Compound, Case, Theory, Result
gas-phase ligand-exchange TS for WBr5 + SiCl4 → WBr4Cl + SiBrCl3, on the doublet surface, ωB97X-D3(BJ), length of the breaking W–Br bond 2.60 angstrom; MBO of the breaking W–Br bond 0.61; length of the breaking Si–Cl bond 2.31 angstrom; MBO of the breaking Si–Cl bond 0.71; forming W–Cl bond length 2.49 angstrom; Mayer bond order of the incipient W···Cl bond 0.57
pre-reactive complex for the protonolysis reaction WBr4F + HF → WBr3F2 + HBr in the gas phase, spin-1/2 state, ωB97X-D3(BJ), tungsten–bromine distance for the bond that the reaction cleaves 2.50 angstrom; Mayer bond order of the W–Br bond broken in the reaction 0.93; hydrogen–fluorine distance for the bond that the reaction cleaves 0.95 angstrom; Mayer bond order of the H–F bond broken in the reaction 0.89; d(W–F) for the bond formed by the reaction 2.42 angstrom; Mayer bond order (MBO) of the W–F bond created during the reaction 0.21
gas-phase ligand-exchange TS for WHBr4 + SiH4 → WH2Br3 + SiH3Br, on the doublet surface, ωB97X-V, length of the breaking W–Br bond 2.64 angstrom; MBO of the breaking W–Br bond 0.59; length of the breaking Si–H bond 1.83 angstrom; MBO of the breaking Si–H bond 0.30; forming W–H bond length 1.73 angstrom; Mayer bond order of the incipient W···H bond 0.61